First-principles data

formula; space group; system; theory; result
Sr2AuSb; Amm2, no. 38; -; AM05; volume per atom 31.2 Å^3/atom
Ba2AuO2F; R-3m; -; GGA-PBEsol; "elastic stiffness c33 43.15 GPa; elastic stiffness c44 11.14 GPa; Poisson's ratio (Hill) 0.392; longitudinal wave speed c_L in a polycrystal 3.064 km s⁻¹; speed of sound (shear waves, polycrystal) 1.290 km s⁻¹; θ_D from the mean sound velocity 155.3 K"
V3SnC2; P63/mmc, no. 194; -; r²SCAN; electronic DOS in a window of about ±0.4 eV centered on the Fermi energy 0.805 states/eV per atom
Ba2CuO2F2; I4/mmm; +5.4% shear strain between [110] and [001]; HSE; calculated bandgap energy 0.00 eV